When ZnMg₅O₆ (space group P3̄m1) (+1.5% biaxial strain in the (0001) plane) is calculated with rigid-ion Morse (force field), the strain energy per atom is 4.496 meV atom⁻¹ and the average in-plane stress (tensile positive) is 4.958 GPa.